First-principles data

Calculations on the reaction [C6H17N2Si]* + Ti(NMe2)4 → NMe2* + [C6H17N2Si]Ti(NMe2)3* (Ti(NMe2)4 = tetrakis(dimethylamido)titanium) at a full inhibitor layer of bis(dimethylamino)dimethylsilane (bound by SiMe2(NMe2)2 → SiC6H17N2* + ½ H2; 1.9 per nm²) on bare Ru(0001) (1.57 nm² cell, gas at 10 Pa) with transition-state theory on r2SCAN+rVV10 (remark: not checked against measurements; from a constrained structure, not a true saddle; the final products' energy is unknown; with estimated vibrations) yield a log10 of the site-normalized net reaction rate in s⁻¹ at 150 °C, with competing channels neglected of -33.3, a log10 of the site-normalized net reaction rate in s⁻¹ at 250 °C, with competing channels neglected of -28.2 and a log10 of the site-normalized net reaction rate in s⁻¹ at 350 °C, with competing channels neglected of -24.8. Calculations on the reaction O-[C5H13O2Si]* + MoCl5 → O-MoCl4* + [C5H13O2Si]Cl at a full inhibitor layer of trimethoxy(propyl)silane (bound by Si(nPr)(OMe)3 + H* → SiC5H13O2* + CH4O; 2.8 per nm²) on amorphous SiO2 surface with an OH density of 4.1 nm⁻² (1.45 nm² surface unit cell, gas-phase pressure of 10 Pa) with transition-state theory on optB88-vdW//r2SCAN+rVV10 (remark: not checked against measurements; an unconfirmed saddle; one patch of a glass that a learned potential made; the separated products may be too high; the slab has a lower form; with estimated vibrations) yield a log10 of the site-normalized net reaction rate in s⁻¹ at 250 °C, with competing channels neglected of -17.2, a log10 of the site-normalized net reaction rate in s⁻¹ at 400 °C, with competing channels neglected of -13.5 and a log10 of the site-normalized net reaction rate in s⁻¹ at 550 °C, with competing channels neglected of -11.1. With transition-state theory on ωB97M-V//r2SCAN+rVV10, we obtain for the reaction C4H12NSi* + H2 → C4H13NSi + H* at a full inhibitor layer of bis(dimethylamino)dimethylsilane (bound by SiMe2(NMe2)2 + H* → SiC4H12N* + C2H7N; 1.8 per nm²) on amorphous Al2O3 surface with an OH density of 7.2 nm⁻² (1.11 nm² surface unit cell, gas-phase pressure of 10 Pa) (remark: r2SCAN+rVV10 missed its lab check on layers' densities and losses; one patch of a glass that a learned potential made; the slab has a lower form; with estimated vibrations) a log10 of the site-normalized net reaction rate in s⁻¹ at 150 °C, with competing channels neglected of -26.8, a log10 of the site-normalized net reaction rate in s⁻¹ at 250 °C, with competing channels neglected of -20.9, a log10 of the site-normalized net reaction rate in s⁻¹ at 350 °C, with competing channels neglected of -16.9 and a log10 of the site-normalized net reaction rate in s⁻¹ at 450 °C, with competing channels neglected of -14.0. Calculations on the reaction HfCp(NMe2)3 → C11H22HfN3* + H* (by C-H scission; HfCp(NMe2)3 = (cyclopentadienyl)tris(dimethylamido)hafnium) at a full inhibitor layer of iodoethane (bound by EtI → C2H4* + I* + ½ H2; 2.7 per nm²) on bare W(110) (1.48 nm² cell, gas at 10 Pa) with transition-state theory on r2SCAN+rVV10 (remark: not checked against measurements; a product has no bond to the surface, and might desorb; an unconfirmed saddle; assumes that the H is carried off; the inhibitors move aside, over an unknown barrier; with estimated vibrations) yield a log10 of the site-normalized net reaction rate in s⁻¹ at 150 °C, with competing channels neglected of -6.6, a log10 of the site-normalized net reaction rate in s⁻¹ at 250 °C, with competing channels neglected of -6.7 and a log10 of the site-normalized net reaction rate in s⁻¹ at 350 °C, with competing channels neglected of -6.8. With transition-state theory on ωB97M-V//r2SCAN+rVV10, we obtain for the reaction O-H* + Hf(MeCp)2Me(OMe) → O-Hf(MeCp)2Me* + MeOH (Hf(MeCp)2Me(OMe) = methoxo(methyl)bis(methylcyclopentadienyl)hafnium) at a full inhibitor layer of butanethiol (bound by BuSH + OH* → C4H9S* + H2O; 3.3 per nm²), less one molecule per cell, on amorphous HfO2 surface with an OH density of 6.7 nm⁻² (1.19 nm² surface unit cell, gas-phase pressure of 10 Pa) (remark: not checked against measurements; one patch of a glass that a learned potential made; with estimated vibrations) a log10 of the site-normalized net reaction rate in s⁻¹ at 150 °C, with competing channels neglected of 1.5, a log10 of the site-normalized net reaction rate in s⁻¹ at 250 °C, with competing channels neglected of 1.1 and a log10 of the site-normalized net reaction rate in s⁻¹ at 350 °C, with competing channels neglected of 0.4. With transition-state theory on r2SCAN+rVV10, we obtain for the reaction Zr(NMe2)4 → Zr(NMe2)3* + NMe2* (Zr(NMe2)4 = tetrakis(dimethylamido)zirconium) on bare TiN(100) surface (1.16 nm² surface unit cell, gas-phase pressure of 10 Pa) (remark: this method missed its lab check on sticking probabilities; crowded by its periodic images; the product can fall back, so it assumes a further step that takes 1 s; with estimated vibrations) a log10 of the site-normalized net reaction rate in s⁻¹ at 150 °C, with competing channels neglected of -8.1, a log10 of the site-normalized net reaction rate in s⁻¹ at 250 °C, with competing channels neglected of -6.9, a log10 of the site-normalized net reaction rate in s⁻¹ at 350 °C, with competing channels neglected of -6.0 and a log10 of the site-normalized net reaction rate in s⁻¹ at 450 °C, with competing channels neglected of -5.4. With transition-state theory on optB88-vdW//r2SCAN+rVV10, we obtain for the reaction O-H* + HfCl4 → O-HfCl3* + HCl at a full inhibitor layer of butanethiol (bound by BuSH + OH* → C4H9S* + H2O; 5.7 per nm²), less one molecule per cell, on native cobalt oxide, modelled as wurtzite CoO(0001) with 5.7 bridging OH/nm² (1.40 nm² surface unit cell, gas-phase pressure of 10 Pa) (remark: not checked against measurements; from a constrained structure, not a true saddle; the top may be a constrained point on the way into the layer; this method nearly closes the oxide's gap; with estimated vibrations) a log10 of the site-normalized net reaction rate in s⁻¹ at 150 °C, with competing channels neglected of -3.2, a log10 of the site-normalized net reaction rate in s⁻¹ at 250 °C, with competing channels neglected of -2.7 and a log10 of the site-normalized net reaction rate in s⁻¹ at 350 °C, with competing channels neglected of -2.3. Calculations on the reaction O-H* + Hf(MeCp)2Me(OMe) → O-Hf(MeCp)2Me* + MeOH (Hf(MeCp)2Me(OMe) = methoxo(methyl)bis(methylcyclopentadienyl)hafnium) on β-Si3N4(0001) with surface group densities of 6.0 nm⁻² (OH) and 6.0 nm⁻² (NH) (1.50 nm² surface unit cell, gas-phase pressure of 10 Pa) with transition-state theory on HSE06-D3(BJ)//r2SCAN+rVV10 (remark: r2SCAN+rVV10 missed its lab check on sticking probabilities; the slab has a lower form) yield a log10 of the site-normalized net reaction rate in s⁻¹ at 150 °C, with competing channels neglected of -1.1, a log10 of the site-normalized net reaction rate in s⁻¹ at 250 °C, with competing channels neglected of -1.8, a log10 of the site-normalized net reaction rate in s⁻¹ at 350 °C, with competing channels neglected of -2.3 and a log10 of the site-normalized net reaction rate in s⁻¹ at 450 °C, with competing channels neglected of -2.6. With transition-state theory on ωB97M-V//r2SCAN+rVV10, we obtain for the reaction O-H* + MoO2Cl2 → O-MoOCl2(OH)* on hydroxylated monoclinic ZrO2(-111) with 4.5 bridging OH nm⁻² (1.33 nm² surface unit cell, gas-phase pressure of 10 Pa) (remark: r2SCAN+rVV10 missed its lab check on sticking probabilities; includes a rearrangement of the surface; the product can fall back, so it assumes a further step that takes 1 s; with estimated vibrations) a log10 of the site-normalized net reaction rate in s⁻¹ at 150 °C, with competing channels neglected of -4.4, a log10 of the site-normalized net reaction rate in s⁻¹ at 250 °C, with competing channels neglected of -1.5, a log10 of the site-normalized net reaction rate in s⁻¹ at 350 °C, with competing channels neglected of -1.2 and a log10 of the site-normalized net reaction rate in s⁻¹ at 450 °C, with competing channels neglected of -1.1.